Simulation summary

Calculations on one impact of a neutral 25 eV Br atom on clean monoclinic HfO2(-111) surface (incidence along the surface normal, lateral distance 0.80 Å to the O atom 1.2 Å below the top and 1.59 Å to the Hf atom 1.2 Å below the top, slab temperature 0 K, at peak projectile force) with PBEsol on r2SCAN geometries (remark: not checked against measurements; one trajectory, not a mean) yield a potential energy referenced to the undisturbed surface and a distant projectile of 9.91 eV.
With PBEsol on r2SCAN geometries, we obtain for one impact of a neutral 25 eV Ar atom on β-Si3N4(0001) with 6.0 NH2 and 6.0 NH per nm² after 6.0 NH2 per nm² were exchanged for Cl (θ = 0°, impact point 0.1 Å from the uppermost Si atom, impact parameter 1.00 Å to an Cl at +1.7 Å and 0.10 Å to an Si at −0.1 Å relative to the top, T_s = 0 K, at the instant of maximum projectile force) (remark: not checked against measurements; one trajectory, not a mean) a potential energy referenced to the undisturbed surface and a distant projectile of 8.57 eV.
Calculations on one impact of a neutral 5 eV H atom on bare Si0.5Ge0.5(100), with buckled dimers (p(2×2)) (incident along the normal, on a line that passes 0.80 Å from Ge at the top and 1.81 Å from Ge 1.5 Å below the top, slab at 0 K, at the moment of the greatest force on the projectile) with DFT (r2SCAN) (remark: not checked against measurements; one trajectory, not a mean) yield a potential energy referenced to the undisturbed surface and a distant projectile of 2.45 eV.
With HSE06 on r2SCAN geometries, we obtain for one impact of a neutral 75 eV Ar atom on initially adsorbate-free p(2×2) asymmetric-dimer Si(100) slab with F added at an areal density of 13.5 nm⁻² (normal incidence, aimed at a point 0.1 Å from the middle of the widest gap between the top atoms, trajectory passing 1.44 Å from F 0.5 Å below the top and 0.89 Å from Si 3.5 Å below the top, slab at 0 K, at peak force on the projectile) (remark: not checked against measurements; one trajectory, not a mean) a potential energy referenced to the undisturbed surface and a distant projectile of 33.39 eV.
Calculations on one impact of a neutral 5 eV Cl atom on unsupported monolayer graphene (normal incidence, impact parameters 1.10 Å and 1.11 Å to two topmost C atoms, T = 0 K, at maximum force on the projectile) with PBEsol on r2SCAN geometries (remark: not checked against measurements; one trajectory, not a mean) yield a potential energy referenced to the undisturbed surface and a distant projectile of 2.39 eV.
Calculations on one impact of a neutral 25 eV Ar atom on clean Ge(100) (p(2×2), buckled dimers) (incident along the surface normal, on a trajectory passing 1.00 Å from the Ge atom 1.6 Å below the top and 1.57 Å from the Ge atom 3.0 Å below the top, substrate at 0 K, at the moment of maximum force on the projectile) with DFT (r2SCAN) (remark: not checked against measurements; one trajectory, not a mean) yield a potential energy referenced to the undisturbed surface and a distant projectile of 11.21 eV.
Calculations on one impact of a neutral 15 eV Ar atom on F/W(110) with 14.2 F per nm² added to the bare surface (incident along the normal, on a line that passes 1.68 Å from F 1.6 Å above the top and 1.37 Å from F 1.3 Å above the top, slab at 0 K, at the moment of the greatest force on the projectile) with RPBE on r2SCAN geometries (remark: not checked against measurements; one trajectory, not a mean) yield a potential energy referenced to the undisturbed surface and a distant projectile of 9.88 eV.